crystal	case	theory	remark	result
gaseous MoO2(Me-amd)⁻	anion of: (N,N'-dimethylacetamidinato)dioxomolybdenum	ωB97M-V//ωB97X-D3(BJ)	-	lowest-energy spin multiplicity 1
gas-phase dissociation TeHMe → TeMe + H	-	r2SCAN-D4//ωB97X-D3(BJ)	not checked against measurements	ΔE<sub>diss</sub>(0 K) 2.64 eV